We ran r²SCAN molecular dynamics on the recoil ejection of HfF from the surface of monoclinic HfO₂(1̄11), starting from the bare surface, with 2 F put in place of O at 1.5 per nm² (single trajectory, E_recoil = 25.41 eV, HfF with its bridging ligands kicked collectively along the outward normal, 6 Hf–O + 1 F–Hf bonds to the surface, Hf depth 1.93 Å below the top atom, cell area 1.31 nm², 0 K, leaving fragment = kicked atoms + ligands still attached − any lost) and found that its sphere-projected magnetic moment of the leaving fragment at 10.3 fs is 0.00 μB, its sphere-projected magnetic moment of the leaving fragment at 21.68 fs is 0.00 μB, its sphere-projected magnetic moment of the leaving fragment at 33.74 fs is 0.00 μB, its sphere-projected magnetic moment of the leaving fragment at 46.84 fs is 0.00 μB, its sphere-projected magnetic moment of the leaving fragment at 59.18 fs is 0.00 μB and its sphere-projected magnetic moment of the leaving fragment at 73.9 fs is 0.00 μB.